When the neutral Al self-interstitial (Alᵢ) in Al1 As1 C2 Nb4 (P6̄m2) (32-atom cell, from the pure elements) is calculated with DFT (r2SCAN), the formation enthalpy is 0.8 eV.
We ran DFT (PBEsol) on ZrTeSe (Cm) and found that its vt (polycrystal) is 2.284 km s⁻¹ and its Debye temperature from elastic wave velocities is 265.3 K.
When Y3PdAl5 (P-62m) is calculated with DFT (PBEsol), the mean density of states in a window of roughly ±0.2 eV centred on EF is 0.319 states/eV per atom, the VRH shear modulus G is 62.53 GPa, the Young's modulus E in the Hill approximation is 152.2 GPa, the elastic stiffness constant C11 is 158.2 GPa, the elastic stiffness constant C12 is 52.22 GPa and the elastic stiffness constant C13 is 58.50 GPa.
We ran DFT-LDA on substitutional W on the Bi site (WBi) in Bi2 Ge3 O9 (P6₃/m) (1 in 4) (remark: doubtful: it includes the strain energy of another functional's geometry) and found that its ΔE_sub is 2.9 eV.
When a neutral Sb-on-Sc antisite (next to 4 Sb and 2 Se) in Sc4Sb3Se (Cmmm) (32-atom cell) is calculated with DFT (r2SCAN), the mean density of states in a window of roughly ±0.4 eV centred on EF is 0.331 states/eV per atom.
When TiVNi2Si2Ge2 (Fmmm) is calculated with WC (remark: doubtful: it includes the strain energy of another functional's geometry), the E_mix (ref. TiVNi₂Si₄ and TiVNi₂Ge₄, both I4/mmm) is 17.67 meV per atom.
We ran DFT (r2SCAN) on substitutional Bi on the Mg site (BiMg) (site 1 of 3) in wadsleyite (Mg₂SiO₄) (Imma) (1 in 8) and found that its ΔE_sub is 8.4 eV.
When the (10-10) surface of V3Mo3Si2 (R32) (9.7 Å film) is calculated with r2SCAN+D3(BJ), the mean density of states in a window of roughly ±0.2 eV centred on EF is 0.805 states/eV per atom.